Computed values

Calculations on a free-standing 0.34 nm thick (110) film of PtAl (P213) (6 atomic layers, both faces Al-terminated and cut 0.65 Å above the next Al/Pt layer, 300 K, current along [001]) with DFT (r2SCAN) (remark: not checked against measurements) yield a Sharvin conductance per unit width of 4.88 G₀/nm, an area-normalized ballistic conductance of 1.10 ×10¹⁵ S/m², a (G_bal/A)/(G_bal/A)_bulk of 5.42 and a conductivity relative to bulk at the same constant relaxation time of 6.71.
With DFT (r2SCAN), we obtain for a freestanding 0.73-nm-thick (11-20)-oriented thin film of TaN (tantalum(III) nitride) (P-6m2, no. 187) (conduction along [1-100] at 300 K, 5 atomic planes thick) (remark: not checked against measurements; magnetic here, unlike the bulk, perhaps spuriously; functionals differ widely on its moments; very sensitive to the Fermi level) a Sharvin conductance per width GSh/W at a Fermi-level offset of -0.2 eV of 2.39 G₀/nm, a Sharvin conductance per width GSh/W at a Fermi-level offset of -0.1 eV of 2.12 G₀/nm, a Sharvin conductance per width GSh/W at a Fermi-level offset of +0.1 eV of 1.33 G₀/nm and a Sharvin conductance per width GSh/W at a Fermi-level offset of +0.2 eV of 1.40 G₀/nm.
With PBEsol on rescaled r²SCAN geometries, we obtain for a freestanding 0.7-nm-thick (110)-oriented thin film of Nb (columbium) (Im-3m, no. 229) (conduction along [1-1-1] at 300 K, 3 atomic planes thick) (remark: not checked against measurements) a Sharvin conductance per unit width of 13.7 G₀/nm, an area-normalized ballistic conductance of 1.52 ×10¹⁵ S/m², a (G_bal/A)/(G_bal/A)_bulk of 0.793 and a conductivity relative to bulk at the same constant relaxation time of 0.742.
With RPBE on rescaled r²SCAN geometries, we obtain for a freestanding 0.74-nm-thick (10-10)-oriented thin film of VSi2 (vanadium disilicide) (P6_222, no. 180) (atomic layers: 11, termination: Si on both faces, as-cut spacing to next Si layer: 0.64 Å, temperature: 300 K, transport direction: [0001]) (remark: not checked against measurements) a Sharvin conductance per unit width of 4.11 G₀/nm, an area-normalized ballistic conductance of 0.424 ×10¹⁵ S/m², a (G_bal/A)/(G_bal/A)_bulk of 1.03 and a conductivity relative to bulk at the same constant relaxation time of 0.641.
With DFT (r2SCAN), we obtain for a freestanding 1.1-nm-thick (100)-oriented thin film of Mo (molybdenum) (Im-3m, no. 229) (conduction along [001] at 300 K, 7 atomic planes thick) (remark: not checked against measurements; magnetic here, unlike the bulk, perhaps spuriously; functionals differ widely on its moments) a Sharvin conductance per width GSh/W at a Fermi-level offset of -0.2 eV of 13.3 G₀/nm, a Sharvin conductance per width GSh/W at a Fermi-level offset of -0.1 eV of 11.8 G₀/nm, a Sharvin conductance per width GSh/W at a Fermi-level offset of +0.1 eV of 14.0 G₀/nm and a Sharvin conductance per width GSh/W at a Fermi-level offset of +0.2 eV of 14.7 G₀/nm.
With RPBE on rescaled r²SCAN geometries, we obtain for a free-standing 0.68 nm thick (100) film of Mo3Al (Pm-3n) (5 atomic layers, both faces Al/Mo-terminated, 300 K, current along the less conductive in-plane <100> axis) (remark: not checked against measurements; functionals differ widely on its moments) a Sharvin conductance per width GSh/W at a Fermi-level offset of -0.2 eV of 7.03 G₀/nm, a Sharvin conductance per width GSh/W at a Fermi-level offset of -0.1 eV of 6.62 G₀/nm, a Sharvin conductance per width GSh/W at a Fermi-level offset of +0.1 eV of 5.79 G₀/nm and a Sharvin conductance per width GSh/W at a Fermi-level offset of +0.2 eV of 5.81 G₀/nm.
Calculations on a freestanding 0.75-nm-thick (110)-oriented thin film of CoSi2 (cobalt disilicide) (Fm-3m, no. 225) (slab of 4 atomic layers, ordered N adlayer (5 atoms/nm²) on the top surface, 300 K, transport along [1-10]) with PBEsol on rescaled r²SCAN geometries (remark: not checked against measurements) yield a Sharvin conductance per width GSh/W at a Fermi-level offset of -0.2 eV of 5.30 G₀/nm, a Sharvin conductance per width GSh/W at a Fermi-level offset of -0.1 eV of 5.74 G₀/nm, a Sharvin conductance per width GSh/W at a Fermi-level offset of +0.1 eV of 6.03 G₀/nm and a Sharvin conductance per width GSh/W at a Fermi-level offset of +0.2 eV of 5.00 G₀/nm.
Calculations on a free-standing 1.4 nm thick (111) film of Co (Fm-3m) (7 atomic layers, 300 K, current along [10-1]) with r²SCAN on rescaled PBEsol geometries (remark: not checked against measurements) yield a Sharvin conductance per width GSh/W at a Fermi-level offset of -0.2 eV of 21.1 G₀/nm, a Sharvin conductance per width GSh/W at a Fermi-level offset of -0.1 eV of 21.0 G₀/nm, a Sharvin conductance per width GSh/W at a Fermi-level offset of +0.1 eV of 21.5 G₀/nm and a Sharvin conductance per width GSh/W at a Fermi-level offset of +0.2 eV of 21.3 G₀/nm.
Calculations on a freestanding 0.48-nm-thick (0001)-oriented thin film of MoP (molybdenum monophosphide) (P-6m2, no. 187) (3-atomic-layer slab, Mo termination on both surfaces, 300 K, current ∥ [11-20]) with RPBE on rescaled r²SCAN geometries (remark: not checked against measurements) yield a Sharvin conductance per unit width of 7.58 G₀/nm, an area-normalized ballistic conductance of 1.22 ×10¹⁵ S/m², a (G_bal/A)/(G_bal/A)_bulk of 2.03 and a conductivity relative to bulk at the same constant relaxation time of 1.59.
With PBEsol on rescaled r²SCAN geometries, we obtain for a free-standing 0.68 nm thick (110) film of WSi2 (I4/mmm) (3 atomic layers, with 5.6 O atoms/nm² adsorbed in an ordered layer on the top face, 300 K, current along [1-10]) (remark: not checked against measurements) a Sharvin conductance per unit width of 6.24 G₀/nm, an area-normalized ballistic conductance of 0.710 ×10¹⁵ S/m², a (G_bal/A)/(G_bal/A)_bulk of 5.17, a conductivity relative to bulk at the same constant relaxation time of 2.53 and a ballistic conductance normalised by that of the bare film for the same transport direction of 0.851.
Calculations on a freestanding 0.48-nm-thick (111)-oriented thin film of Au (gold) (Fm-3m, no. 225) (conduction along [1-21] at 300 K, 2 atomic planes thick) with DFT (r2SCAN) (remark: not checked against measurements) yield a Sharvin conductance per unit width of 5.64 G₀/nm, an area-normalized ballistic conductance of 0.916 ×10¹⁵ S/m², a (G_bal/A)/(G_bal/A)_bulk of 1.06 and a conductivity relative to bulk at the same constant relaxation time of 1.06.
With RPBE on rescaled r²SCAN geometries, we obtain for a freestanding 0.57-nm-thick (110)-oriented thin film of CuAl2 (copper dialuminide) (I4/mcm, no. 140) (5 atomic layers, Al termination on both faces, as-cut d12 = 1.35 Å to the subsurface Al layer, ordered Cl overlayer on the top face, coverage 4.9 atoms nm⁻², T = 300 K, I ∥ [001]) (remark: not checked against measurements) a Sharvin conductance per unit width of 4.73 G₀/nm, an area-normalized ballistic conductance of 0.635 ×10¹⁵ S/m², a (G_bal/A)/(G_bal/A)_bulk of 0.563, a conductivity relative to bulk at the same constant relaxation time of 0.260 and a ballistic conductance normalised by that of the bare film for the same transport direction of 0.712.
Calculations on a freestanding 0.21-nm-thick (111)-oriented thin film of Cu (copper) (Fm-3m, no. 225) (conduction along [10-1] at 300 K, thickness of 1 atomic plane) with PBEsol on rescaled r²SCAN geometries (remark: not checked against measurements) yield a Sharvin conductance per width GSh/W at a Fermi-level offset of -0.2 eV of 3.52 G₀/nm, a Sharvin conductance per width GSh/W at a Fermi-level offset of -0.1 eV of 3.56 G₀/nm, a Sharvin conductance per width GSh/W at a Fermi-level offset of +0.1 eV of 3.64 G₀/nm and a Sharvin conductance per width GSh/W at a Fermi-level offset of +0.2 eV of 3.69 G₀/nm.
With RPBE on rescaled r²SCAN geometries, we obtain for a freestanding 1.84-nm-thick (100)-oriented thin film of Al3Sc (scandium trialuminide) (Pm-3m, no. 221) (9-atomic-layer slab, Al termination on both surfaces, 300 K, current ∥ [011]) (remark: not checked against measurements) a Sharvin conductance per width GSh/W at a Fermi-level offset of -0.2 eV of 13.4 G₀/nm, a Sharvin conductance per width GSh/W at a Fermi-level offset of -0.1 eV of 12.6 G₀/nm, a Sharvin conductance per width GSh/W at a Fermi-level offset of +0.1 eV of 11.1 G₀/nm and a Sharvin conductance per width GSh/W at a Fermi-level offset of +0.2 eV of 11.9 G₀/nm.
With DFT (r2SCAN), we obtain for a free-standing 0.45 nm thick (110) film of TiN (Fm-3m) (3 atomic layers, 300 K, current along [1-10]) (remark: not checked against measurements) a Sharvin conductance per width GSh/W at a Fermi-level offset of -0.2 eV of 4.94 G₀/nm, a Sharvin conductance per width GSh/W at a Fermi-level offset of -0.1 eV of 5.21 G₀/nm, a Sharvin conductance per width GSh/W at a Fermi-level offset of +0.1 eV of 6.24 G₀/nm and a Sharvin conductance per width GSh/W at a Fermi-level offset of +0.2 eV of 6.97 G₀/nm.
Calculations on a free-standing 0.66 nm thick (100) film of Ta (Im-3m) (4 atomic layers, 300 K, current along [011]) with DFT (r2SCAN) (remark: not checked against measurements) yield a Sharvin conductance per width GSh/W at a Fermi-level offset of -0.2 eV of 7.66 G₀/nm, a Sharvin conductance per width GSh/W at a Fermi-level offset of -0.1 eV of 5.62 G₀/nm, a Sharvin conductance per width GSh/W at a Fermi-level offset of +0.1 eV of 7.55 G₀/nm and a Sharvin conductance per width GSh/W at a Fermi-level offset of +0.2 eV of 9.77 G₀/nm.
Calculations on a freestanding 2.92-nm-thick (110)-oriented thin film of W (wolfram) (Im-3m, no. 229) (conduction along [1-1-1] at 300 K, 13 atomic planes thick) with RPBE on rescaled r²SCAN geometries (remark: not checked against measurements) yield a Sharvin conductance per width GSh/W at a Fermi-level offset of -0.2 eV of 32.9 G₀/nm, a Sharvin conductance per width GSh/W at a Fermi-level offset of -0.1 eV of 33.1 G₀/nm, a Sharvin conductance per width GSh/W at a Fermi-level offset of +0.1 eV of 39.1 G₀/nm and a Sharvin conductance per width GSh/W at a Fermi-level offset of +0.2 eV of 42.5 G₀/nm.
With RPBE on rescaled r²SCAN geometries, we obtain for a freestanding 0.37-nm-thick (101)-oriented thin film of Mo2N (dimolybdenum nitride) (I4_1/amd, no. 141) (6 atomic planes, both surfaces ending in Mo 0.94 Å above the adjacent Mo/N plane as cut, [010] transport direction, at 300 K) (remark: not checked against measurements) a Sharvin conductance per width GSh/W at a Fermi-level offset of -0.2 eV of 3.61 G₀/nm, a Sharvin conductance per width GSh/W at a Fermi-level offset of -0.1 eV of 3.48 G₀/nm, a Sharvin conductance per width GSh/W at a Fermi-level offset of +0.1 eV of 2.78 G₀/nm and a Sharvin conductance per width GSh/W at a Fermi-level offset of +0.2 eV of 2.37 G₀/nm.
With DFT (r2SCAN), we obtain for a freestanding 0.66-nm-thick (111)-oriented thin film of Rh (elemental rhodium) (Fm-3m, no. 225) (slab of 3 atomic layers, ordered O adlayer (8 atoms/nm²) on the top surface, 300 K, transport along [1-21]) (remark: not checked against measurements; magnetic here, unlike the bulk, perhaps spuriously; functionals differ widely on its moments) a Sharvin conductance per width GSh/W at a Fermi-level offset of -0.2 eV of 13.5 G₀/nm, a Sharvin conductance per width GSh/W at a Fermi-level offset of -0.1 eV of 13.3 G₀/nm, a Sharvin conductance per width GSh/W at a Fermi-level offset of +0.1 eV of 12.1 G₀/nm and a Sharvin conductance per width GSh/W at a Fermi-level offset of +0.2 eV of 11.6 G₀/nm.
Calculations on a freestanding 1.12-nm-thick (112)-oriented thin film of TaAs (tantalum monoarsenide) (I4_1md, no. 109) ([1-10] transport at 300 K, 10 atomic planes, top and bottom surfaces differ, upper one terminated by Ta) with PBEsol + non-self-consistent spin-orbit coupling on rescaled r²SCAN geometries (remark: not checked against measurements; functionals differ widely on its moments) yield a Sharvin conductance per width GSh/W at a Fermi-level offset of -0.2 eV of 2.50 G₀/nm, a Sharvin conductance per width GSh/W at a Fermi-level offset of -0.1 eV of 3.71 G₀/nm, a Sharvin conductance per width GSh/W at a Fermi-level offset of +0.1 eV of 2.64 G₀/nm and a Sharvin conductance per width GSh/W at a Fermi-level offset of +0.2 eV of 1.90 G₀/nm.
Calculations on a freestanding 0.99-nm-thick (001)-oriented thin film of Ru2Si (Pnma, no. 62) (16-atomic-layer slab, both surfaces Si-terminated, unrelaxed spacing of 0.24 Å to the subsurface Ru layer, T = 300 K, transport along [010]) with RPBE on rescaled r²SCAN geometries (remark: not checked against measurements) yield a Sharvin conductance per width GSh/W at a Fermi-level offset of -0.2 eV of 9.56 G₀/nm, a Sharvin conductance per width GSh/W at a Fermi-level offset of -0.1 eV of 9.92 G₀/nm, a Sharvin conductance per width GSh/W at a Fermi-level offset of +0.1 eV of 8.37 G₀/nm and a Sharvin conductance per width GSh/W at a Fermi-level offset of +0.2 eV of 9.32 G₀/nm.
Calculations on a freestanding 1.24-nm-thick (111)-oriented thin film of TiSi2 (titanium disilicide) (Fddd, no. 70) (a < b < c setting, 20 atomic planes, Si-terminated top and bottom, as-cut spacing of 0.28 Å to the next Si plane, 300 K, I ∥ [10-1]) with DFT (r2SCAN) (remark: not checked against measurements; partly reconstructed from the ideal cut) yield a Sharvin conductance per width GSh/W at a Fermi-level offset of -0.2 eV of 6.97 G₀/nm, a Sharvin conductance per width GSh/W at a Fermi-level offset of -0.1 eV of 6.52 G₀/nm, a Sharvin conductance per width GSh/W at a Fermi-level offset of +0.1 eV of 6.04 G₀/nm and a Sharvin conductance per width GSh/W at a Fermi-level offset of +0.2 eV of 5.44 G₀/nm.
Calculations on a freestanding 1.36-nm-thick (110)-oriented thin film of MoSi2 (moly disilicide) (I4/mmm, no. 139) (conduction along [1-10] at 300 K, 6 atomic planes thick) with RPBE on rescaled r²SCAN geometries (remark: not checked against measurements) yield a Sharvin conductance per unit width of 5.87 G₀/nm, an area-normalized ballistic conductance of 0.332 ×10¹⁵ S/m², a (G_bal/A)/(G_bal/A)_bulk of 2.87 and a conductivity relative to bulk at the same constant relaxation time of 1.83.
With PBEsol + non-self-consistent spin-orbit coupling on rescaled r²SCAN geometries, we obtain for a free-standing 0.85 nm thick (110) film of IrAl (Pm-3m) (4 atomic layers, 300 K, current along [001]) (remark: not checked against measurements) a Sharvin conductance per width GSh/W at a Fermi-level offset of -0.2 eV of 10.3 G₀/nm, a Sharvin conductance per width GSh/W at a Fermi-level offset of -0.1 eV of 9.57 G₀/nm, a Sharvin conductance per width GSh/W at a Fermi-level offset of +0.1 eV of 8.53 G₀/nm and a Sharvin conductance per width GSh/W at a Fermi-level offset of +0.2 eV of 8.09 G₀/nm.
Calculations on a free-standing 0.63 nm thick (110) film of RhAl (Pm-3m) (3 atomic layers, with 8 F atoms/nm² adsorbed in an ordered layer on the top face, 300 K, current along [001]) with DFT (r2SCAN) (remark: not checked against measurements) yield a Sharvin conductance per width GSh/W at a Fermi-level offset of -0.2 eV of 5.81 G₀/nm, a Sharvin conductance per width GSh/W at a Fermi-level offset of -0.1 eV of 5.26 G₀/nm, a Sharvin conductance per width GSh/W at a Fermi-level offset of +0.1 eV of 5.29 G₀/nm and a Sharvin conductance per width GSh/W at a Fermi-level offset of +0.2 eV of 5.39 G₀/nm.
Calculations on a freestanding 1.29-nm-thick (100)-oriented thin film of NiAl (nickel monoaluminide) (Pm-3m, no. 221) (9 atomic layers, Al-terminated on both sides, ordered N adlayer of 6.1 atoms/nm² on the top surface, T = 300 K, transport along [010]) with DFT (r2SCAN) (remark: not checked against measurements) yield a Sharvin conductance per unit width of 13.9 G₀/nm, an area-normalized ballistic conductance of 0.835 ×10¹⁵ S/m², a (G_bal/A)/(G_bal/A)_bulk of 0.845, a conductivity relative to bulk at the same constant relaxation time of 0.728 and a ballistic conductance normalised by that of the bare film for the same transport direction of 0.901.
Calculations on a freestanding 3.11-nm-thick (111)-oriented thin film of Ir (iridium) (Fm-3m, no. 225) (conduction along [1-21] at 300 K, 14 atomic planes thick) with DFT (r2SCAN) (remark: not checked against measurements) yield a Sharvin conductance per unit width of 68.0 G₀/nm, an area-normalized ballistic conductance of 1.69 ×10¹⁵ S/m², a (G_bal/A)/(G_bal/A)_bulk of 0.852 and a conductivity relative to bulk at the same constant relaxation time of 0.743.
Calculations on a freestanding 0.42-nm-thick (110)-oriented thin film of Al (aluminium) (Fm-3m, no. 225) (conduction along [1-10] at 300 K, 3 atomic planes thick) with PBEsol on rescaled r²SCAN geometries (remark: not checked against measurements) yield a Sharvin conductance per unit width of 9.43 G₀/nm, an area-normalized ballistic conductance of 1.72 ×10¹⁵ S/m², a (G_bal/A)/(G_bal/A)_bulk of 1.18 and a conductivity relative to bulk at the same constant relaxation time of 1.04.
With PBEsol on rescaled r²SCAN geometries, we obtain for a freestanding 0.62-nm-thick (111)-oriented thin film of NiSi2 (nickel disilicide) (Fm-3m, no. 225) (6 atomic planes, both sides ending in Si 0.78 Å above the adjacent Ni plane as cut, ordered N overlayer adsorbed on the upper side at 8 atoms nm⁻², current in the [10-1] direction at 300 K) (remark: not checked against measurements) a Sharvin conductance per unit width of 3.46 G₀/nm, an area-normalized ballistic conductance of 0.431 ×10¹⁵ S/m², a (G_bal/A)/(G_bal/A)_bulk of 0.738 and a conductivity relative to bulk at the same constant relaxation time of 0.448.
With DFT (r2SCAN), we obtain for a freestanding 3.05-nm-thick (001)-oriented thin film of TiAl (titanium monoaluminide) (P4/mmm, no. 123) (indices of the four-atom cell, 15 atomic layers, both faces Al-terminated, 300 K, current along [100]) (remark: not checked against measurements) a Sharvin conductance per width GSh/W at a Fermi-level offset of -0.2 eV of 30.5 G₀/nm, a Sharvin conductance per width GSh/W at a Fermi-level offset of -0.1 eV of 29.6 G₀/nm, a Sharvin conductance per width GSh/W at a Fermi-level offset of +0.1 eV of 26.1 G₀/nm and a Sharvin conductance per width GSh/W at a Fermi-level offset of +0.2 eV of 24.8 G₀/nm.
With PBEsol + non-self-consistent spin-orbit coupling on rescaled r²SCAN geometries, we obtain for a freestanding 1.08-nm-thick (0001)-oriented thin film of Os (osmium) (P6_3/mmc, no. 194) (conduction along [11-20] at 300 K, 5 atomic planes thick) (remark: not checked against measurements) a Sharvin conductance per unit width of 20.9 G₀/nm, an area-normalized ballistic conductance of 1.50 ×10¹⁵ S/m², a (G_bal/A)/(G_bal/A)_bulk of 1.33 and a conductivity relative to bulk at the same constant relaxation time of 1.05.
With PBEsol on rescaled r²SCAN geometries, we obtain for a free-standing 1.04 nm thick (100) film of RuAl (Pm-3m) (7 atomic layers, both faces Al-terminated, with 5.6 N atoms/nm² adsorbed in an ordered layer on the top face, 300 K, current along [011]) (remark: not checked against measurements) a Sharvin conductance per width GSh/W at a Fermi-level offset of -0.2 eV of 10.7 G₀/nm, a Sharvin conductance per width GSh/W at a Fermi-level offset of -0.1 eV of 9.17 G₀/nm, a Sharvin conductance per width GSh/W at a Fermi-level offset of +0.1 eV of 6.96 G₀/nm and a Sharvin conductance per width GSh/W at a Fermi-level offset of +0.2 eV of 6.63 G₀/nm.